First-principles data

Compound, Space group, System, Theory, Remark, Result
amorphous ternary oxide containing indium and zinc in a mole ratio of 2 to 1, -, "In atom (neighbours O at 2.10, 2.13, 2.15, 2.17, 2.27 and 2.62 Å; nearest metal Zn at 2.76 Å), quenched structure 1, no defects", LAK ΔSCF on r²SCAN geometries, not checked against measurements; a learned potential made the glass, core-level In 3d binding-energy shift (relative to its element's mean in the defect-free film) -0.06 eV
Rh atom dissolved interstitially in amorphous Cu50Zr50, -, "atom relaxed after insertion at the largest voids, unweighted mean over sites", PBEsol on r²SCAN geometries, not checked against measurements; a learned potential made the glass, solution energy (against bulk Rh) -1.04 eV
OH-terminated m-ZrO2(-111) (4.5 bridging OH nm⁻²), -, "N atom (in C6H4N3; bonded to 2 N, and to Zr of the surface) of reacted benzotriazole (split into C6H4N3 (on Zr) and H (on O)), adsorbate coverage of 0.75 per nm²", HSE06 ΔSCF on r²SCAN+rVV10 geometries, not checked against measurements; other products may be lower, core-level N 1s binding-energy shift (relative to N bonded to 2 N in gaseous benzotriazole) -1.13 eV
CHCHC on the (110) surface of molybdenum, -, -, rev-vdW-DF2, -, net Bader charge on the adsorbate -1.57 e; work function change on adsorption (one adsorbate per 1.12 nm²) -0.34 eV; highest harmonic wavenumber of the adsorbate 2976 cm-1
Si2N2O, Cmc21, "C on N's site, charge +1, atom: N with 3 Si at 1.72 to 1.76 Å, 2.8 Å from the defect", r²SCAN ΔSCF, "such values missed their lab check; less sure, as charge may have moved towards the hole", core-level N 1s binding-energy shift (relative to the perfect crystal) 0.59 eV; final-state (screening) part of the N 1s shift (relative to the perfect crystal) -0.60 eV
a free-standing (110) film of 6 cation layers cut from monoclinic (P21/c) Hf0.5Zr0.5O2, -, "Hf and Zr in alternate planes, bare", r²SCAN+rVV10, not checked against measurements, "mean bond length in cation layer 1 (counted from the surface, mean of both faces) 2.071 Å; mean bond length in cation layer 2 (counted from the surface, mean of both faces) 2.128 Å; mean bond length in cation layer 3 (counted from the surface, mean of both faces) 2.124 Å"
interstitial F at the coincidence interface of tetragonal MoSi2(110) with β-Si3N4(0001), -, "A = 0.53 nm² per solute, coincidence lattice of 3:1 surface meshes, azimuthal rotation 29.9°, Si3N4 strained by 3.1% and 2.8%", RPBE, "the same calculation in r2SCAN missed its lab check; an idealized interface, with no sites tried inside the Si3N4; the fracture surfaces are metastable", Rice-Wang change in the work of separation per solute atom (negative if embrittling) (solute on the MoSi2 fracture surface) -1.47 eV
"Lu-doped layered hexagonal GaN (8.33% of cation sites, layers held flat)", -, "lattice-matched in plane to wurtzite (0001), biaxially strained by -2%, one SQS supercell (Ga44Lu4N48)", HSE06 on r²SCAN+rVV10 geometries, not checked against measurements, highest filled level relative to the wurtzite film's (aligned at the anions) 0.05 eV; lowest empty level relative to the wurtzite film's (aligned at the anions) -0.36 eV
"one Au atom on free-standing monolayer 1T-PtSe2 with two Se vacancies, one in each face and as close as they can be", -, -, HSE06+rVV10 on r²SCAN+rVV10 geometries, the same calculation in r2SCAN+rVV10 missed its lab check, "binding energy (at its deepest site, against the free atom, positive if bound) 3.99 eV; energy relative to the free atom (at the transition state for passing through) -1.92 eV; energy relative to an adatom on the pristine sheet (at its deepest site) -2.63 eV; energy relative to an adatom on the pristine sheet (at the transition state for passing through) -0.56 eV"
gaseous PH2(SH), -, name: (sulfanyl)phosphine, PBE0-D3(BJ)//ωB97X-D3(BJ), not checked against measurements, vertical ionization energy 9.80 eV; adiabatic ionization energy 8.93 eV; adiabatic electron affinity 0.11 eV; anion vertical detachment energy 1.54 eV
"amorphous Si3N4 film surface with NH2 and NH site densities of 4.3 and 4.3 nm⁻², respectively", -, "reaction N-H* + Hf(NMe2)4 → N-Hf(NMe2)3* + HNMe2 (Hf(NMe2)4 = tetrakis(dimethylamido)hafnium) at a full inhibitor layer of acetic acid (bound by AcOH + NH2* → C2H3O2* + NH3; 4.3 per nm²), 1.16 nm² supercell, gas pressure 10 Pa", transition-state theory on ωB97M-V//r²SCAN+rVV10, not checked against measurements; its edge-sharing tetrahedra may be unusually reactive; one patch of a glass that a learned potential made; the slab has a lower form; with estimated vibrations, "log10 of the net rate per site in s⁻¹, ignoring competing reactions (150 °C) -11.2; log10 of the net rate per site in s⁻¹, ignoring competing reactions (250 °C) -10.2; log10 of the net rate per site in s⁻¹, ignoring competing reactions (350 °C) -9.6"
m-HfO2, -, "F_O–H_i complex, lowest formation energy configuration for each q", hybrid DFT (HSE06), not checked against measurements, "change in formation energy at a hydrostatic volume change of -1.5% (charge -2, Fermi level at the valence band top) 135 meV; change in formation energy at a hydrostatic volume change of +1.5% (charge -2, Fermi level at the valence band top) -85 meV; change in formation energy at -2% biaxial strain in the (001) plane (charge -2, Fermi level at the valence band top) 478 meV; change in formation energy at +2% biaxial strain in the (001) plane (charge -2, Fermi level at the valence band top) -399 meV; change in formation energy at -1% strain under uniaxial stress along [100] (charge -2, Fermi level at the valence band top) 129 meV; change in formation energy at +1% strain under uniaxial stress along [100] (charge -2, Fermi level at the valence band top) -123 meV"
"silicon (100) surface, 2×1 dimer reconstruction, with one hydrogen atom on each dimer atom", -, "reaction Si-H* + AcOH → Si-OAc* + H2 (AcOH = acetic acid), 1.18 nm² supercell, gas pressure 10 Pa", transition-state theory on rev-vdW-DF2//r²SCAN+rVV10, not checked against measurements, log10 of the rate constant of desorption of the gaseous product in s⁻¹ (250 °C) 12.7
"sphalerite-structure AlN:(Ca,Zr) with 16.7 at.% Ca and 16.7 at.% Zr relative to all cations", -, "zero stress, one Al32Ca8Zr8N48 special quasirandom structure (SQS)", r²SCAN+rVV10, -, effective coordination number of N 3.5; mean bond length of N 1.950 Å
corundum-type Ga2O3, -, Al_i defect, r²SCAN with HSE06 band edges, a further charge may be stable; a lower state may be missing, highest stable charge 3 e; lowest stable charge 0.00 e
wurtzite GaN, -, "F_i–H_i complex, charge +1, spin 1/2, about C1 symmetry, nucleus: Ga with 4 N at 1.93 to 1.96 Å, 4.32 Å from the atom with the most spin", r²SCAN on HSE06 geometries, "a lower, rearranged state exists", quadrupole coupling eQVzz/h of ⁶⁹Ga -6.69 MHz; net spin on the atom (in its Voronoi cell) 0.008 electrons
gas-phase dissociation TiCpBr3⁺ → TiBr3 + Cp⁺, -, -, ωB97M-V//ωB97X-D3(BJ), not checked against measurements, dissociation energy at 0 K 2.07 eV
H interstitial in amorphous In-Zn-O (In:Zn = 1:2), -, "simulation cell of 156 atoms, sample ID 1, Fermi level at the conduction band bottom, energies vs. ½H2", DD-PBE0, a learned potential made the glass; not checked against measurements; includes a lasting rearrangement of the glass, "formation energy at the most stable site (charge -1, as a hydroxyl beside two trapped electrons) 0.33 eV"
SiHOH adspecies on the Si termination of Mo5Si3(110), -, -, rev-vdW-DF2, this method missed its lab check, "formation energy (against H2O(g), SiH4(g) and H2(g)) -1.62 eV"
Ti4P3, I-43d, r2SCAN-optimized geometry, HSE06 + Boltzmann transport with a constant mean free path, not checked against measurements, "transverse orbital magnetoresistance Δρ/ρ (averaged over three axes, with field times mean free path at 100 T nm) 1.5 %; transverse orbital magnetoresistance Δρ/ρ (averaged over three axes, with field times mean free path at 1000 T nm) 34 %; longitudinal orbital magnetoresistance Δρ/ρ (averaged over three axes, with field times mean free path at 100 T nm) 0.95 %; longitudinal orbital magnetoresistance Δρ/ρ (averaged over three axes, with field times mean free path at 1000 T nm) 23 %"
NH2-terminated α-cristobalite SiO2(101) (4.9 groups per nm²), -, "reaction N-H* + SiCl4 → N-SiCl3* + HCl (first ligand exchange), A_cell = 1.63 nm²", HSE06-D3(BJ)//r²SCAN+rVV10, "r2SCAN+rVV10 missed its lab check on barriers; the surface is metastable, as it has a lower form", "activation barrier (from the adsorbed state) 0.29 eV; transition-state energy (relative to the separated reactants) -0.24 eV; reverse barrier (from the adsorbed products) 0.18 eV; overall barrier (largest rise from any state to a later one, desorption included) 0.31 eV"
gas-phase reaction AlHF2 → AlHF + F, -, -, r²SCAN+rVV10//PBE0-D3(BJ), not checked against measurements, reaction enthalpy at 298 K 649.4 kJ/mol
free pair of neutral lithium and yttrium atoms, -, "μ < 0 if Y is δ−, lowest-energy electronic solution found", scalar-relativistic r²SCAN, -, dipole moment (0.1 Å apart) 0.31 D; dipole moment (0.125 Å apart) 0.23 D; dipole moment (0.15 Å apart) 0.21 D; dipole moment (0.2 Å apart) 0.29 D; dipole moment (0.25 Å apart) 0.41 D; dipole moment (0.3 Å apart) 0.41 D
O₂Si≡Si• centre near the SiO2/Si(110) interface, -, "1.4 Å into the amorphous SiO2 from interface 1, total charge 0, reaction: Si• + NH3 → Si-NH2 + H", LC-ωPBE, "one path at one site in one model; the released atom ends up bonded, not free; an end point may not be fully relaxed; the path dips below its end; not checked against measurements", reaction energy (final less initial state) -0.42 eV